Relaxed structures from a DFT study of Ti on C's site at the Lomer edge dislocation in C (Fd-3m)

They can include metastable forms and reference structures, such as a clean host or a free molecule. Learned potentials proposed many of the starting structures, and made any amorphous part.

The defect in the dipole's cell (C559Ti), relaxed in r2SCAN:
560
Lattice="12.608 -12.6352 -1.2587 12.6073 12.6352 1.2585 0 0 10.0687" pbc="T T T"
C 12.619 -11.267 -0.001
C 13.986 -10.378 -0.001
C 11.483 -10.325 0.001
C 12.91 -7.664 -0.001
C 15.444 -7.69 0.001
C 7.975 -7.569 -0.004
C 10.436 -7.631 -0.003
C 11.685 -6.758 -0.002
C 14.188 -6.77 0
C 16.747 -6.789 0.005
C 6.722 -6.736 -0.004
C 9.222 -6.741 -0.003
C 5.482 -4.232 -0.002
C 7.961 -4.232 -0.002
C 10.393 -4.133 -0.002
C 12.855 -4.071 -0.001
C 15.398 -4.034 0.001
C 18.004 -4.032 0.031
C 20.655 -4.032 0.031
C 6.722 -3.434 -0.002
C 4.313 -3.305 -0.002
C 9.13 -3.305 -0.002
C 11.548 -3.19 -0.001
C 14.044 -3.146 -0.001
C 16.619 -3.082 0
C 22.039 -3.082 0
C 5.923 -0.849 -0.001
C 7.52 -0.849 -0.001
C 0.999 -0.468 -0.001
C 3.503 -0.545 -0.001
C 9.94 -0.545 -0.001
C 12.445 -0.468 -0.001
C 14.959 -0.412 -0.001
C 23.699 -0.412 -0.001
C 17.479 -0.254 -0.014
C 21.18 -0.254 -0.014
C 19.329 -3.241 0.139
C 17.688 -1.171 1.242
C 20.971 -1.171 1.242
C 19.329 2.621 1.25
C 12.477 -12.156 1.257
C 14.069 -9.483 1.258
C 11.567 -9.436 1.257
C 12.871 -8.559 1.258
C 15.412 -8.602 1.26
C 10.401 -8.501 1.255
C 6.722 -5.901 1.255
C 9.221 -5.895 1.256
C 11.683 -5.875 1.257
C 14.185 -5.863 1.259
C 16.74 -5.871 1.273
C 19.329 -5.87 1.272
C 5.47 -5.068 1.256
C 7.974 -5.068 1.256
C 10.432 -5.003 1.256
C 12.902 -4.967 1.258
C 15.436 -4.949 1.262
C 18.007 -4.944 1.281
C 6.722 -2.626 1.257
C 4.379 -2.439 1.257
C 9.064 -2.439 1.257
C 11.458 -2.297 1.257
C 13.959 -2.251 1.258
C 16.546 -2.186 1.257
C 22.112 -2.186 1.257
C 19.329 -2.146 1.275
C 5.637 -1.676 1.257
C 7.806 -1.676 1.257
C 3.32 -1.433 1.258
C 10.123 -1.433 1.257
C 12.59 -1.357 1.257
C 15.109 -1.302 1.257
C 23.549 -1.302 1.257
C 5.17 1.188 1.259
C 8.273 1.188 1.259
C 2.54 1.312 1.258
C 10.903 1.312 1.258
C 13.432 1.368 1.258
C 15.895 1.453 1.259
C 22.764 1.453 1.259
C 18.24 1.672 1.251
C 20.418 1.672 1.251
C 6.721 2.072 1.26
C 3.977 2.184 1.259
C 9.466 2.184 1.259
C 12.065 2.258 1.258
C 14.569 2.31 1.259
C 16.976 2.44 1.253
C 21.682 2.441 1.253
C 5.425 4.899 1.262
C 8.018 4.899 1.262
C 10.607 4.945 1.26
C 13.141 4.971 1.257
C 15.615 5.005 1.256
C 18.076 5.066 1.254
C 6.721 5.836 1.265
C 9.304 5.846 1.263
C 11.863 5.865 1.259
C 14.366 5.878 1.257
C 16.829 5.894 1.255
C 15.658 8.502 1.257
C 10.652 8.601 1.259
C 13.196 8.565 1.258
C 14.503 9.445 1.257
C 12.007 9.49 1.258
C 12.615 -11.269 2.515
C 13.985 -10.378 2.516
C 11.478 -10.33 2.513
C 12.91 -7.664 2.516
C 15.443 -7.692 2.522
C 7.975 -7.57 2.512
C 10.435 -7.631 2.514
C 11.685 -6.758 2.515
C 14.188 -6.77 2.518
C 16.744 -6.792 2.526
C 6.722 -6.736 2.513
C 9.222 -6.742 2.513
C 5.482 -4.232 2.515
C 7.961 -4.232 2.515
C 10.395 -4.133 2.515
C 12.859 -4.07 2.516
C 15.402 -4.035 2.519
C 18.003 -3.985 2.528
C 20.656 -3.985 2.528
C 6.722 -3.434 2.515
C 4.312 -3.305 2.515
C 9.132 -3.305 2.515
C 11.551 -3.19 2.516
C 14.053 -3.147 2.517
C 16.634 -3.09 2.52
C 22.024 -3.09 2.52
C 19.329 -3.011 2.541
C 5.923 -0.849 2.516
C 7.52 -0.849 2.516
C 0.991 -0.47 2.516
C 3.5 -0.545 2.516
C 9.943 -0.545 2.516
C 12.452 -0.47 2.516
C 14.981 -0.419 2.516
C 23.677 -0.419 2.515
C 17.589 -0.31 2.509
C 21.07 -0.31 2.509
C 5.002 0.311 2.517
C 8.442 0.311 2.517
C 2.398 0.427 2.517
C 11.045 0.427 2.516
C 13.574 0.479 2.516
C 16.08 0.557 2.513
C 22.579 0.557 2.513
C 18.525 0.841 2.506
C 20.134 0.841 2.506
C 6.721 2.996 2.52
C 4.043 3.088 2.519
C 9.4 3.088 2.519
C 11.982 3.152 2.517
C 14.484 3.199 2.515
C 16.915 3.305 2.512
C 21.744 3.305 2.512
C 19.329 3.43 2.511
C 5.408 3.967 2.521
C 8.034 3.967 2.521
C 10.639 4.033 2.519
C 13.18 4.076 2.516
C 15.65 4.135 2.514
C 18.088 4.229 2.512
C 20.57 4.229 2.512
C 16.83 6.741 2.514
C 9.311 6.764 2.531
C 11.866 6.772 2.518
C 14.368 6.76 2.515
C 15.619 7.632 2.515
C 8.044 7.691 2.54
C 10.615 7.686 2.52
C 13.149 7.668 2.516
C 14.593 10.338 2.516
C 12.092 10.384 2.516
C 13.46 11.278 2.516
C 12.476 -12.156 3.772
C 14.068 -9.484 3.775
C 11.567 -9.436 3.77
C 12.87 -8.559 3.773
C 15.411 -8.603 3.777
C 10.401 -8.5 3.771
C 6.722 -5.901 3.772
C 9.221 -5.895 3.772
C 11.684 -5.875 3.773
C 14.186 -5.862 3.776
C 16.747 -5.856 3.782
C 19.329 -5.849 3.784
C 5.47 -5.068 3.773
C 7.974 -5.068 3.773
C 10.432 -5.003 3.773
C 12.903 -4.967 3.775
C 15.439 -4.946 3.778
C 18.029 -4.907 3.787
C 6.722 -2.626 3.774
C 4.378 -2.439 3.774
C 9.065 -2.439 3.774
C 11.461 -2.297 3.774
C 13.968 -2.252 3.774
C 16.571 -2.184 3.775
C 22.088 -2.184 3.775
C 19.33 -2.076 3.786
C 5.637 -1.676 3.774
C 7.806 -1.676 3.774
C 3.318 -1.433 3.774
C 10.125 -1.433 3.774
C 12.595 -1.358 3.774
C 15.126 -1.305 3.773
C 23.532 -1.305 3.773
C 17.759 -1.188 3.771
C 20.899 -1.188 3.771
C 5.17 1.188 3.776
C 8.273 1.188 3.776
C 2.539 1.312 3.775
C 10.905 1.311 3.775
C 13.436 1.366 3.773
C 15.909 1.441 3.77
C 22.75 1.441 3.77
C 18.241 1.671 3.768
C 20.417 1.671 3.768
C 6.721 2.072 3.777
C 3.977 2.184 3.777
C 9.466 2.184 3.777
C 12.066 2.257 3.775
C 14.573 2.306 3.772
C 16.98 2.438 3.769
C 21.679 2.438 3.769
C 19.329 2.62 3.768
C 5.425 4.899 3.782
C 8.018 4.899 3.782
C 10.608 4.943 3.78
C 13.141 4.972 3.774
C 15.616 5.004 3.772
C 18.076 5.066 3.771
C 6.721 5.838 3.785
C 9.307 5.843 3.785
C 11.863 5.865 3.777
C 14.366 5.877 3.773
C 16.829 5.894 3.772
C 15.656 8.502 3.774
C 10.649 8.601 3.777
C 13.192 8.565 3.775
C 14.499 9.445 3.774
C 11.998 9.488 3.775
C 12.619 -11.267 5.03
C 13.986 -10.378 5.032
C 11.482 -10.324 5.024
C 12.91 -7.664 5.032
C 15.445 -7.689 5.035
C 7.975 -7.569 5.029
C 10.436 -7.63 5.03
C 11.685 -6.758 5.032
C 14.188 -6.77 5.034
C 16.748 -6.784 5.038
C 6.722 -6.736 5.03
C 9.222 -6.741 5.03
C 5.482 -4.232 5.032
C 7.962 -4.232 5.032
C 10.395 -4.133 5.032
C 12.86 -4.07 5.033
C 15.404 -4.032 5.035
C 18.011 -3.969 5.046
C 20.648 -3.969 5.046
C 6.722 -3.434 5.032
C 4.312 -3.305 5.032
C 9.132 -3.305 5.032
C 11.552 -3.19 5.032
C 14.054 -3.147 5.033
C 16.638 -3.086 5.037
C 22.021 -3.086 5.037
C 19.329 -2.989 5.047
C 5.923 -0.849 5.033
C 7.52 -0.849 5.033
C 0.991 -0.47 5.032
C 3.5 -0.545 5.033
C 9.943 -0.545 5.033
C 12.453 -0.47 5.032
C 14.983 -0.418 5.03
C 23.676 -0.418 5.029
C 17.588 -0.307 5.028
C 21.07 -0.307 5.028
C 5.001 0.311 5.034
C 8.442 0.311 5.034
C 2.398 0.427 5.033
C 11.045 0.427 5.033
C 13.575 0.479 5.031
C 16.083 0.558 5.025
C 22.576 0.558 5.025
C 18.525 0.844 5.029
C 20.134 0.844 5.029
C 6.721 2.996 5.037
C 4.042 3.088 5.036
C 9.4 3.088 5.036
C 11.983 3.152 5.034
C 14.484 3.199 5.029
C 16.915 3.306 5.028
C 21.744 3.306 5.028
C 19.329 3.431 5.027
C 5.409 3.968 5.038
C 8.034 3.968 5.038
C 10.64 4.032 5.036
C 13.181 4.076 5.031
C 15.65 4.135 5.029
C 18.088 4.23 5.028
C 20.57 4.23 5.028
C 16.83 6.741 5.031
C 9.304 6.779 5.041
C 11.865 6.773 5.035
C 14.367 6.76 5.032
C 15.618 7.632 5.032
C 8.022 7.729 5.046
C 10.612 7.689 5.037
C 13.148 7.669 5.033
C 14.59 10.338 5.033
C 12.082 10.384 5.033
C 13.455 11.277 5.033
C 12.482 -12.155 6.288
C 14.069 -9.483 6.292
C 11.568 -9.435 6.288
C 12.871 -8.559 6.29
C 15.413 -8.601 6.293
C 10.403 -8.499 6.288
C 6.722 -5.901 6.289
C 9.221 -5.895 6.289
C 11.683 -5.875 6.29
C 14.186 -5.862 6.292
C 16.747 -5.855 6.295
C 19.329 -5.848 6.3
C 5.47 -5.068 6.29
C 7.974 -5.068 6.29
C 10.432 -5.003 6.29
C 12.902 -4.967 6.291
C 15.438 -4.945 6.294
C 18.023 -4.909 6.301
C 6.722 -2.626 6.291
C 4.379 -2.439 6.291
C 9.064 -2.439 6.291
C 11.459 -2.297 6.29
C 13.962 -2.25 6.29
C 16.558 -2.178 6.292
C 22.1 -2.178 6.292
C 19.33 -2.081 6.327
C 5.637 -1.676 6.291
C 7.806 -1.676 6.291
C 3.32 -1.433 6.291
C 10.123 -1.433 6.291
C 12.592 -1.357 6.29
C 15.116 -1.302 6.288
C 23.542 -1.302 6.288
C 17.722 -1.167 6.294
C 20.936 -1.168 6.294
C 5.17 1.188 6.293
C 8.273 1.188 6.293
C 2.54 1.312 6.292
C 10.903 1.312 6.292
C 13.433 1.368 6.288
C 15.893 1.456 6.278
C 22.765 1.456 6.278
C 18.24 1.676 6.286
C 20.418 1.676 6.286
C 6.721 2.072 6.294
C 3.977 2.184 6.293
C 9.466 2.184 6.293
C 12.065 2.257 6.291
C 14.569 2.311 6.283
C 16.976 2.442 6.285
C 21.682 2.443 6.285
C 19.329 2.624 6.286
C 5.426 4.904 6.297
C 8.017 4.904 6.297
C 10.606 4.946 6.294
C 13.141 4.971 6.291
C 15.615 5.005 6.289
C 18.076 5.066 6.287
C 6.721 5.847 6.299
C 9.303 5.851 6.297
C 11.863 5.865 6.293
C 14.366 5.878 6.29
C 16.829 5.894 6.289
C 15.656 8.502 6.29
C 10.647 8.603 6.294
C 13.191 8.565 6.291
C 14.499 9.445 6.291
C 11.996 9.489 6.292
C 12.62 -11.267 7.548
C 13.987 -10.378 7.55
C 11.482 -10.326 7.547
C 12.91 -7.664 7.55
C 7.975 -7.569 7.547
C 10.436 -7.63 7.548
C 11.685 -6.757 7.549
C 6.722 -6.736 7.548
C 9.222 -6.741 7.548
C 5.482 -4.232 7.549
C 7.961 -4.232 7.549
C 10.393 -4.133 7.549
C 12.855 -4.07 7.549
C 6.722 -3.435 7.549
C 4.313 -3.305 7.549
C 9.13 -3.305 7.549
C 11.548 -3.19 7.549
C 14.045 -3.145 7.549
C 19.33 -3.056 7.546
C 7.52 -0.849 7.55
C 0.998 -0.468 7.549
C 3.503 -0.545 7.55
C 9.941 -0.545 7.55
C 12.446 -0.468 7.549
C 14.962 -0.41 7.543
C 23.696 -0.41 7.543
C 17.485 -0.248 7.525
C 21.173 -0.248 7.526
C 2.4 0.427 7.55
C 11.043 0.427 7.55
C 13.569 0.48 7.547
C 16.057 0.581 7.522
C 22.601 0.581 7.522
C 20.155 0.85 7.545
C 18.504 0.85 7.545
C 14.483 3.2 7.546
C 16.913 3.309 7.545
C 21.746 3.308 7.545
C 19.329 3.434 7.544
C 13.18 4.076 7.549
C 15.648 4.136 7.547
C 18.087 4.232 7.546
C 20.571 4.232 7.546
C 16.83 6.74 7.548
C 14.368 6.76 7.549
C 15.619 7.632 7.549
C 13.149 7.668 7.55
C 14.592 10.339 7.549
C 12.089 10.385 7.549
C 13.459 11.278 7.549
C 15.445 -7.689 7.552
C 14.188 -6.77 7.551
C 16.749 -6.785 7.554
C 15.4 -4.031 7.551
C 18.017 -3.974 7.562
C 20.642 -3.974 7.562
C 16.622 -3.079 7.553
C 22.037 -3.079 7.553
C 5.923 -0.849 7.55
C 5.002 0.311 7.551
C 8.441 0.311 7.551
C 6.721 2.997 7.553
C 4.043 3.089 7.552
C 9.4 3.089 7.552
C 11.982 3.152 7.55
C 5.409 3.97 7.554
C 8.034 3.97 7.554
C 10.638 4.034 7.552
C 9.304 6.78 7.554
C 11.865 6.773 7.551
C 8.027 7.726 7.56
C 10.613 7.69 7.552
C 12.484 -12.155 8.809
C 14.069 -9.483 8.809
C 11.568 -9.436 8.808
C 12.871 -8.559 8.809
C 15.413 -8.602 8.81
C 10.402 -8.499 8.807
C 6.722 -5.901 8.807
C 9.221 -5.895 8.807
C 11.683 -5.875 8.808
C 14.186 -5.862 8.81
C 16.748 -5.859 8.813
C 19.329 -5.86 8.815
C 5.47 -5.068 8.807
C 7.974 -5.068 8.807
C 10.432 -5.003 8.808
C 12.902 -4.966 8.809
C 15.438 -4.945 8.81
C 18.026 -4.924 8.817
C 6.722 -2.626 8.808
C 4.381 -2.439 8.808
C 9.062 -2.439 8.808
C 11.451 -2.296 8.808
C 13.935 -2.247 8.808
C 16.483 -2.158 8.802
C 22.176 -2.158 8.802
C 5.638 -1.676 8.808
C 7.805 -1.676 8.808
C 3.323 -1.433 8.809
C 10.12 -1.433 8.808
C 12.581 -1.358 8.808
C 15.078 -1.307 8.806
C 23.58 -1.307 8.806
C 17.495 -1.061 8.767
C 21.163 -1.061 8.767
C 5.171 1.189 8.81
C 8.273 1.189 8.81
C 2.541 1.312 8.809
C 10.903 1.312 8.809
C 13.431 1.368 8.807
C 15.894 1.456 8.801
C 22.764 1.456 8.801
C 18.238 1.681 8.799
C 20.42 1.681 8.799
C 6.721 2.072 8.811
C 3.978 2.184 8.81
C 9.465 2.184 8.81
C 12.064 2.258 8.809
C 14.569 2.31 8.806
C 16.974 2.445 8.804
C 21.684 2.445 8.803
C 19.329 2.627 8.803
C 5.426 4.902 8.813
C 8.017 4.902 8.813
C 10.606 4.946 8.811
C 13.141 4.972 8.808
C 15.615 5.005 8.806
C 18.076 5.066 8.805
C 6.721 5.843 8.814
C 9.302 5.85 8.812
C 11.863 5.866 8.81
C 14.365 5.878 8.808
C 16.829 5.894 8.806
C 15.657 8.502 8.807
C 10.651 8.604 8.809
C 13.195 8.565 8.808
C 14.502 9.445 8.808
C 12.006 9.49 8.808
Ti 19.329 -1.683 9.157
C 5.002 0.311 10.068
C 8.441 0.311 10.068
C 2.401 0.427 10.068
C 11.042 0.427 10.068
C 13.567 0.48 10.067
C 16.053 0.579 10.076
C 22.606 0.579 10.076
C 18.5 0.849 10.053
C 20.159 0.849 10.053
C 6.721 2.996 10.07
C 4.043 3.088 10.069
C 9.4 3.088 10.069
C 11.982 3.152 10.068
C 14.484 3.199 10.066
C 16.913 3.308 10.064
C 21.745 3.308 10.064
C 19.329 3.433 10.063
C 5.409 3.968 10.071
C 8.034 3.968 10.071
C 10.638 4.034 10.069
C 13.18 4.076 10.067
C 15.648 4.136 10.065
C 18.087 4.231 10.064
C 20.571 4.231 10.064
C 16.83 6.74 10.066
C 9.303 6.776 10.072
C 11.865 6.773 10.068
C 14.368 6.76 10.067
C 15.619 7.632 10.066
C 8.025 7.711 10.076
C 10.612 7.69 10.069
C 13.149 7.669 10.067
C 14.6 10.339 10.067
C 12.115 10.388 10.066
C 13.47 11.278 10.067
